DFT results

HSE06 gives germanium replacing silicon at the interface between Ti5Si3(10-11) and Si(001) (1.69×10¹⁴ cm⁻²) (remark: the contact is strongly strained; an idealized interface; the same calculation in r2SCAN failed its lab check) a substitutional impurity energy in the bulk of the silicon, referenced to the principal interfacial site of 0.04 eV, an energy change on moving the impurity from the main interface site to a substitutional site in the third atomic layer of Si of 0.00 eV, a dopant energy on the Si lattice site in the second Si atomic layer from the interface, relative to the primary interface site of 0.04 eV and a ΔE (substituting for Si in bulk Ti5Si3, relative to the main interface site) of 0.20 eV.

HSE06 gives Au(001)/GaAs(001) contact with an interfacial H interstitial (1.56×10¹⁴ cm⁻²) (remark: a lone dopant may differ; an idealized interface; the same calculation in r2SCAN failed its lab check on Si and Ge) an interstitial energy in the GaAs interior with respect to the main interface site of 1.65 eV, an energy of an interstitial at the interface relative to the main interface site of 0.00 eV and an energy of an interstitial in bulk Au relative to the main interface site of 0.52 eV.

HSE06 gives Te substituting for Si at the C54-TiSi2(010)/Si(001) interface (1.35×10¹⁴ cm⁻²) (remark: a nearly equal site gives another shift; the contact is strongly strained; an idealized interface; the same calculation in r2SCAN failed its lab check) a substitutional impurity energy in the bulk of the silicon, referenced to the principal interfacial site of 2.26 eV, an energy change on moving the impurity from the main interface site to a substitutional site in the third atomic layer of Si of 0.03 eV, an energy change on moving the impurity from the main interface site to a substitutional Si site in the second atomic plane of C54-TiSi2 of 0.00 eV and an E(X_Si, bulk C54-TiSi2) − E(main interface site) of 0.70 eV.

HSE06 gives Sb_Si at the β-Si3N4/Si(111) interface (1.95×10¹⁴ cm⁻²) (remark: a nearly equal site gives another shift; an idealized interface; this method failed its lab check) a substitutional impurity energy in the bulk of the silicon, referenced to the principal interfacial site of 0.49 eV, an energy change on moving the impurity from the main interface site to a substitutional site in the third atomic layer of Si of 0.00 eV, an energy difference ΔE for Si-site substitution in the first Si atomic layer, measured from the main interface site of 0.14 eV and a substitutional impurity energy on the Si site in bulk β-Si3N4, relative to the main interface site of 6.08 eV.

HSE06 predicts that Sn in place of Si at the interface of TiSi(010) on Si(110) (1.59×10¹⁴ per cm²) (remark: the contact is strongly strained; an idealized interface; the same calculation in r2SCAN failed its lab check) has a substitutional impurity energy in the bulk of the silicon, referenced to the principal interfacial site of 0.80 eV, an energy change on moving the impurity from the main interface site to a substitutional site in the third atomic layer of Si of 0.69 eV, an energy difference ΔE for Si-site substitution in the first Si atomic layer, measured from the main interface site of 0.00 eV and a ΔE (substituting for Si in bulk TiSi, relative to the main interface site) of 2.40 eV.

r2SCAN gives interfacial O_As in TiN(001)/In0.5Ga0.5As(001) (1.44×10¹⁴ cm⁻²) (remark: an idealized interface; this method failed its lab check on Si and Ge) a ΔE (substituting for As in bulk In0.5Ga0.5As, relative to the main interface site) of 1.63 eV, an energy for As-site substitution in the seventh In0.5Ga0.5As atomic plane with respect to the main interfacial site of 1.54 eV, an E_rel (replacing As, In0.5Ga0.5As atomic layer 3, ref. main interface site) of 0.92 eV and a site energy w.r.t. the main interface site (substituting for As, 1st In0.5Ga0.5As atomic layer) of 0.00 eV.

r2SCAN gives Si-for-Ga/In substitution at the TiN(001)/In0.5Ga0.5As(001) heterointerface (1.44×10¹⁴ cm⁻²) (remark: a nearly equal site gives another shift; an idealized interface; this method failed its lab check on Si and Ge) a ΔE (substituting for Ga in bulk In0.5Ga0.5As, relative to the main interface site) of 0.53 eV, a ΔE (substituting for In in bulk In0.5Ga0.5As, relative to the main interface site) of 0.46 eV, a substitutional impurity energy on the gallium site in the sixth atomic plane of In0.5Ga0.5As, referenced to the principal interface site of 0.38 eV, a relative energy for In-site substitution in the fourth In0.5Ga0.5As atomic layer (main interface site = 0) of 0.05 eV, a relative energy for Ga-site substitution in the fourth In0.5Ga0.5As atomic layer (main interface site = 0) of 0.11 eV and an E_rel (Ga site, In0.5Ga0.5As atomic layer 2, main interface site = 0) of 0.00 eV.

r2SCAN predicts that Pt in place of Ti at the interface of C49-TiSi2(010) on Si0.5Ge0.5(001) (1.62×10¹⁴ per cm²) (remark: another sort of site lies lower; an idealized interface; this method failed its lab check) has a relative energy of a dopant substituting for Si in bulk C49-TiSi2 (main interface site = 0) of 0.68 eV.

r2SCAN gives In in place of Si at the interface of Sc3Si5(11-20) on Si(001) (1.12×10¹⁴ per cm²) (remark: an idealized interface; this method failed its lab check) a substitutional impurity energy in the bulk of the silicon, referenced to the principal interfacial site of 0.98 eV, an energy at the substitutional site in the seventh Si atomic layer relative to the main interface site of 0.83 eV, an energy change on moving the impurity from the main interface site to a substitutional site in the third atomic layer of Si of 0.34 eV, a dopant energy on the Si lattice site in the second Si atomic layer from the interface, relative to the primary interface site of 0.04 eV, an energy difference ΔE for Si-site substitution in the first Si atomic layer, measured from the main interface site of 0.00 eV and an energy of an interstitial at the interface relative to the main interface site of -0.02 eV.

r2SCAN gives type-B NiSi2(111)/Si(111) contact with Co dopant on the interfacial Ni site (1.95×10¹⁴ cm⁻²) (remark: an idealized interface; this method failed its lab check) an energy of an interstitial in bulk Si relative to the main interface site of 2.43 eV, an E_rel (Ni site, NiSi2 atomic layer 2, main interface site = 0) of 0.00 eV and a ΔE (substituting for Ni in bulk NiSi2, relative to the main interface site) of -0.77 eV.

HSE06 predicts that Ga in place of Si at the interface of CoSi2(111) on Si(111), type B (1.95×10¹⁴ per cm²) (remark: the contact is strongly strained; an idealized interface; the same calculation in r2SCAN failed its lab check) has a substitutional impurity energy in the bulk of the silicon, referenced to the principal interfacial site of 0.99 eV, an energy change on moving the impurity from the main interface site to a substitutional site in the third atomic layer of Si of 0.84 eV, a site energy w.r.t. the main interface site (substituting for Si, 1st CoSi2 atomic layer) of 0.00 eV and a ΔE (substituting for Si in bulk CoSi2, relative to the main interface site) of 0.65 eV.

r2SCAN gives Pd/GaN junction, Pd(001) on GaN(0001), with Mg_Ga at the interface (1.42×10¹⁴ cm⁻²) (remark: a lone dopant may differ; an idealized interface; this method failed its lab check on Si and Ge) a ΔE (substituting for Ga in bulk GaN, relative to the main interface site) of 0.89 eV, an energy on the Ga site in the fifth atomic layer of GaN relative to the main interface site of 0.50 eV, an E_rel (replacing Ga, GaN atomic layer 3, ref. main interface site) of 0.11 eV and a site energy w.r.t. the main interface site (substituting for Ga, 1st GaN atomic layer) of 0.00 eV.

r2SCAN predicts that Ti3SiC2(0001)/4H-SiC(0001) contact with P replacing Si at the interface (3.05×10¹⁴ cm⁻²) (remark: an idealized interface; this method failed its lab check on Si and Ge) has a ΔE(X_Si, 4H-SiC bulk) vs. main interface site of 1.53 eV, a substitutional site energy at Si in the fifth 4H-SiC atomic layer from the interface, measured from the main interface site of 1.30 eV, a relative energy of the substitutional impurity on the Si site in the third atomic layer of 4H-SiC, referenced to the main interface site of 0.89 eV, an energy of the impurity substituting for Si in the first atomic layer of 4H-SiC, relative to the main interface site of 0.00 eV and a ΔE (substituting for Si in bulk Ti3SiC2, relative to the main interface site) of -1.23 eV.

r2SCAN gives Te in place of Ge or Si at the interface of Si0.75Ge0.25 on Si(110) (1.19×10¹⁴ per cm²) (remark: the alloy is an ordered stand-in) a substitutional impurity energy in the bulk of the silicon, referenced to the principal interfacial site of 0.05 eV, an E(Si site, 5th atomic layer of Si) − E(main interface site) of 0.06 eV, an energy change on moving the impurity from the main interface site to a substitutional site in the third atomic layer of Si of 0.06 eV, a dopant energy on the Si lattice site in the second Si atomic layer from the interface, relative to the primary interface site of 0.06 eV, an energy difference ΔE for Si-site substitution in the first Si atomic layer, measured from the main interface site of 0.04 eV and a site energy w.r.t. the main interface site (substituting for Ge, 1st Si0.75Ge0.25 atomic layer) of 0.00 eV.

r2SCAN predicts that an interfacial Tl_Ge or Tl_Si defect in the Ge/Si(001) heterostructure (1.69×10¹⁴ cm⁻²) has a substitutional impurity energy in the bulk of the silicon, referenced to the principal interfacial site of 0.45 eV, an energy at the substitutional site in the sixth Si atomic layer relative to the main interface site of 0.44 eV, an energy change on moving the impurity from the main interface site to a substitutional site in the third atomic layer of Si of 0.36 eV, a dopant energy on the Si lattice site in the second Si atomic layer from the interface, relative to the primary interface site of 0.35 eV, an energy difference ΔE for Si-site substitution in the first Si atomic layer, measured from the main interface site of 0.21 eV and an energy difference ΔE for Ge-site substitution in the first Ge atomic layer, measured from the main interface site of 0.18 eV.

r2SCAN predicts that B substituting for Si at the C49-TiSi2(021)/Si(110) interface (1.19×10¹⁴ cm⁻²) (remark: the contact is strongly strained; an idealized interface; this method failed its lab check) has a relative energy of a dopant substituting for Si in bulk C49-TiSi2 (main interface site = 0) of 0.38 eV.

HSE06 gives Sc in place of Co at the interface of CoSi2(001) on Si(001), with half a plane of Co (1.69×10¹⁴ per cm²) (remark: another sort of site lies lower; the contact is strongly strained; a lone dopant may differ; an idealized interface; the same calculation in r2SCAN failed its lab check) an interface Co-site substitution energy relative to the main interface site of 0.00 eV, an energy of an interstitial at the interface relative to the main interface site of -0.65 eV and a ΔE (substituting for Co in bulk CoSi2, relative to the main interface site) of 2.57 eV.

HSE06 predicts that Zn in place of Al or Ga at the interface of Al0.25Ga0.75N on GaN(0001) (2.85×10¹⁴ per cm²) has a ΔE (substituting for Ga in bulk GaN, relative to the main interface site) of 0.00 eV, an E_rel (replacing Ga, GaN atomic layer 3, ref. main interface site) of 0.00 eV, a site energy w.r.t. the main interface site (substituting for Ga, 1st GaN atomic layer) of 0.00 eV and a ΔE (substituting for Al in bulk Al0.25Ga0.75N, relative to the main interface site) of 0.05 eV.

HSE06 predicts that interfacial Cl_i in Si0.5Ge0.5/Si(001) (1.69×10¹⁴ cm⁻²) (remark: the alloy is an ordered stand-in) has an energy of an interstitial in bulk Si relative to the main interface site of 0.09 eV, an energy of an interstitial at the interface relative to the main interface site of 0.00 eV and an interstitial energy in the Si0.5Ge0.5 interior with respect to the main interface site of 0.02 eV.

HSE06 predicts that nitrogen replacing silicon at the interface between MoSi2(001) and Si(110) (1.59×10¹⁴ cm⁻²) (remark: another sort of site lies lower; the contact is strongly strained; a lone dopant may differ; an idealized interface; the same calculation in r2SCAN failed its lab check) has a substitutional impurity energy in the bulk of the silicon, referenced to the principal interfacial site of 1.99 eV, a dopant energy on the Si lattice site in the second Si atomic layer from the interface, relative to the primary interface site of 0.00 eV, an energy of an interstitial at the interface relative to the main interface site of -0.66 eV and a ΔE (substituting for Si in bulk MoSi2, relative to the main interface site) of 4.48 eV.

r2SCAN predicts that the Ge/Si0.25Ge0.75(001) heterojunction with an interfacial Ge or Si atom replaced by Se (1.59×10¹⁴ cm⁻²) (remark: the alloy is an ordered stand-in) has an energy difference ΔE for Ge-site substitution in the first Ge atomic layer, measured from the main interface site of 0.09 eV and a substitutional impurity energy in the bulk of the germanium, referenced to the principal interfacial site of 0.11 eV.

r2SCAN predicts that K interstitial at the 4H-SiC(0001)/SiO2 interface (1.74×10¹⁴ cm⁻²) (remark: energies inside the insulator are largely the cost of charging the slab; a lone dopant may differ; an idealized interface; this method failed its lab check) has an E(interstitial, bulk 4H-SiC) − E(main interface site) of 11.89 eV, an energy of an interstitial at the interface relative to the main interface site of 0.00 eV and an interstitial energy in the SiO2 interior with respect to the main interface site of -1.81 eV.

HSE06 predicts that S in place of Ge or Si at the interface of Si0.5Ge0.5 on Si(001) (1.69×10¹⁴ per cm²) (remark: the alloy is an ordered stand-in) has a substitutional impurity energy in the bulk of the silicon, referenced to the principal interfacial site of 0.04 eV, an energy difference ΔE for Si-site substitution in the first Si atomic layer, measured from the main interface site of 0.02 eV, an E_rel (Ge site, Si0.5Ge0.5 atomic layer 2, main interface site = 0) of 0.00 eV and a ΔE (substituting for Ge in bulk Si0.5Ge0.5, relative to the main interface site) of 0.04 eV.

HSE06 gives Nb_Ti substitutional defect at the Si0.5Ge0.5(001)/C49-TiSi2(010) interface (1.62×10¹⁴ cm⁻²) (remark: an idealized interface; the same calculation in r2SCAN failed its lab check) a substitutional impurity energy on the Ti site in the second atomic layer of C49-TiSi2, relative to the main interface site of 0.00 eV and a relative energy of a dopant substituting for Ti in bulk C49-TiSi2 (main interface site = 0) of 0.31 eV.